{"formula": "Ta4AlC3 MAX phase", "case": "Zr on the Al site, 12.5% Zr", "xc": "HSE06", "average DOS within approximately ±0.4 eV of the Fermi level [states/eV per atom]": 0.260}